DFT results

Task: estimate the HSE06 result for the Ru2PtAg(11-20) surface [R3m] (slab thickness = 8.1 Å) (remark: doubtful: it includes the strain energy of another functional's geometry).
Answer: surface energy σ 2.2 J/m2

Q: What does r2SCAN give for the Y5ScAl4(110) surface [P4/mmm] (slab thickness = 7.5 Å)?
A: The surface energy σ is 1.2 J/m2.

Q: What does PET-OMat-S (machine-learned potential) give for the (11-20) surface of La3GeS2 [P-3m1] (10.6 Å film)?
A: The surface energy σ is 0.9 J/m2.

Task: estimate the BEEF-vdW result for the Y3CuO(100) surface [Cmcm] (slab thickness = 5.3 Å) (remark: doubtful: it includes the strain energy of another functional's geometry).
Answer: surface energy σ 1.2 J/m2

Task: estimate the PBEsol result for the (11-20) surface of SmTlSe2 [R-3m] (4.2 Å film).
Answer: surface energy σ 0.5 J/m2

Q: What does SevenNet-l3i5 (machine-learned potential) give for the (101) surface of Sc3ZnAl2 [P4/mmm] (12.5 Å film)?
A: The surface energy σ is 1.3 J/m2.

Task: estimate the r2SCAN result for the RuFeAl2(110) surface [Fm-3m] (slab thickness = 4.1 Å) (remark: doubtful: it includes the strain energy of another functional's geometry).
Answer: surface energy σ 1.9 J/m2

Task: estimate the HSE06 result for the HfTiInN(10-10) surface [P-3m1] (slab thickness = 8.2 Å) (remark: doubtful: it includes the strain energy of another functional's geometry).
Answer: surface energy σ 2.3 J/m2